{"compound": "(11-20)-oriented GaAl3N3As surface", "space_group": "P3m1, No. 156", "system": "8.2-Å-thick slab", "method": "DFT (PBEsol)", "surface energy [J/m2]": 0.75}
{"compound": "(110)-oriented CuZnAs surface", "space_group": "F-43m, No. 216", "system": "8.1-Å-thick slab", "method": "PET-OMAD-S (machine-learned potential)", "surface energy [J/m2]": 0.86}
{"compound": "(010)-oriented YSc5P6 surface", "space_group": "C2/m, No. 12", "system": "11.3-Å-thick slab", "method": "DFT (r2SCAN)", "surface energy [J/m2]": 1.67}
{"compound": "(10-10)-oriented LuPtSn surface", "space_group": "P-62m, No. 189", "system": "6.4-Å-thick slab", "method": "r²SCAN+SOC", "remark": "doubtful: it includes the strain energy of another functional's geometry", "surface energy [J/m2]": 1.44}
{"compound": "(101)-oriented MoPt5Cu4 surface", "space_group": "P4/mmm, No. 123", "system": "8.2-Å-thick slab", "method": "optPBE-vdW", "remark": "doubtful: it includes the strain energy of another functional's geometry", "surface energy [J/m2]": 1.96}
{"compound": "(11-20)-oriented TaNiSi surface", "space_group": "R-3m, No. 166", "system": "5.8-Å-thick slab", "method": "r²SCAN+rVV10", "surface energy [J/m2]": 2.49}
{"compound": "(110)-oriented NaCdAs surface", "space_group": "F-43m, No. 216", "system": "13.8-Å-thick slab", "method": "hybrid DFT (HSE06)", "remark": "doubtful: it includes the strain energy of another functional's geometry", "surface energy [J/m2]": 0.36}
{"compound": "CrNi4", "space_group": "I4/m", "system": "(101) surface, 8.7 Å film", "method": "DFT (r2SCAN)", "surface energy [J/m2]": 3.07}
{"compound": "(0001)-oriented Mg4Zn3 surface", "space_group": "P63/m, No. 176", "system": "6.9-Å-thick slab", "method": "DFT (PBEsol)", "surface energy [J/m2]": 0.74}
{"compound": "(100)-oriented HfTi2Al2 surface", "space_group": "P4/mbm, No. 127", "system": "14.7-Å-thick slab", "method": "optB88-vdW", "remark": "doubtful: it includes the strain energy of another functional's geometry", "surface energy [J/m2]": 2.06}
{"compound": "ScNbPt2Sn2", "space_group": "Pmn21", "system": "(100) surface, 8.8 Å film", "method": "DFT (r2SCAN)", "surface energy [J/m2]": 1.78}
{"compound": "Ca2BiAs", "space_group": "P4/mmm", "system": "(110) surface, 7.5 Å film", "method": "DFT (r2SCAN)", "surface energy [J/m2]": 0.48}
{"compound": "(110)-oriented NbNiAl2 surface", "space_group": "P4/mmm, No. 123", "system": "6.0-Å-thick slab", "method": "PET-OMat-S (machine-learned potential)", "surface energy [J/m2]": 1.77}
{"compound": "(010)-oriented AgCo2NiF8 surface", "space_group": "Cmmm, No. 65", "system": "10.2-Å-thick slab", "method": "DFT (PBEsol)", "remark": "not the ground state", "surface energy [J/m2]": 0.26}
{"compound": "(11-20)-oriented CaMgAu2 surface", "space_group": "R-3m, No. 166", "system": "7.0-Å-thick slab", "method": "DFT (r2SCAN)", "surface energy [J/m2]": 0.85}
{"compound": "Co2C", "space_group": "Pnnm", "system": "(110) surface, 12.2 Å film", "method": "SevenNet-0 (machine-learned potential)", "surface energy [J/m2]": 1.52}
{"compound": "(101)-oriented Ti4CoGe3 surface", "space_group": "I4/mcm, No. 140", "system": "11.0-Å-thick slab", "method": "HISS", "remark": "doubtful: it includes the strain energy of another functional's geometry", "surface energy [J/m2]": 1.97}
{"compound": "(100)-oriented Pd8Te surface", "space_group": "I4/mmm, No. 139", "system": "8.3-Å-thick slab", "method": "hybrid DFT (HSE06)", "remark": "doubtful: it includes the strain energy of another functional's geometry", "surface energy [J/m2]": 1.41}
{"compound": "(010)-oriented HgZnSSe surface", "space_group": "Pm, No. 6", "system": "10.1-Å-thick slab", "method": "DFT (PBEsol)", "surface energy [J/m2]": 0.24}
{"compound": "YRu4Sn6", "space_group": "I-42m", "system": "(001) surface, 9.8 Å film", "method": "DFT (PBEsol)", "surface energy [J/m2]": 1.62}
{"compound": "Sr4CaO5", "space_group": "I4/m", "system": "(001) surface, 10.1 Å film", "method": "hybrid DFT (HSE06)", "surface energy [J/m2]": 0.56}
{"compound": "(101)-oriented Mg2Rh2Zn surface", "space_group": "P4/mbm, No. 127", "system": "13.2-Å-thick slab", "method": "DFT (PBEsol)", "surface energy [J/m2]": 1.72}
{"compound": "(001)-oriented silver orthosilicate surface", "space_group": "P42/n, No. 86", "system": "9.3-Å-thick slab", "method": "DFT (r2SCAN)", "surface energy [J/m2]": 0.75}
{"compound": "(010)-oriented Ni2SnSb surface", "space_group": "Pbcm, No. 57", "system": "10.2-Å-thick slab", "method": "DFT (PBEsol)", "surface energy [J/m2]": 1.22}
{"compound": "(100)-oriented Co2Ge3O8 surface", "space_group": "C2/m, No. 12", "system": "14.3-Å-thick slab", "method": "rigid-ion Morse (force field)", "surface energy [J/m2]": 0.86}
{"compound": "Ta5Mo4Pt", "space_group": "P4/mmm", "system": "(101) surface, 6.3 Å film", "method": "optB88-vdW", "remark": "doubtful: it includes the strain energy of another functional's geometry", "surface energy [J/m2]": 3.20}
{"compound": "CaCu2Al", "space_group": "R3m", "system": "(11-20) surface, 8.3 Å film", "method": "rev-vdW-DF2", "remark": "doubtful: it includes the strain energy of another functional's geometry", "surface energy [J/m2]": 1.17}
{"compound": "(010)-oriented Au2Ag7Ga2 surface", "space_group": "C2/m, No. 12", "system": "4.0-Å-thick slab", "method": "DFT (r2SCAN)", "surface energy [J/m2]": 1.06}
{"compound": "(101)-oriented Sr4SnP surface", "space_group": "P4/mmm, No. 123", "system": "8.7-Å-thick slab", "method": "hybrid DFT (HSE06)", "remark": "doubtful: it includes the strain energy of another functional's geometry", "surface energy [J/m2]": 0.41}
{"compound": "Cd2STe", "space_group": "Pmn21", "system": "(100) surface, 8.7 Å film", "method": "BLYP+D3", "remark": "doubtful: it includes the strain energy of another functional's geometry", "surface energy [J/m2]": 0.48}
{"compound": "(10-10)-oriented Ag3CuIn3 surface", "space_group": "P63/mmc, No. 194", "system": "14.4-Å-thick slab", "method": "DFT (r2SCAN)", "surface energy [J/m2]": 0.62}
{"compound": "(11-20)-oriented CsCaInBr6 surface", "space_group": "P312, No. 149", "system": "3.6-Å-thick slab", "method": "DFT (PBEsol)", "surface energy [J/m2]": 0.13}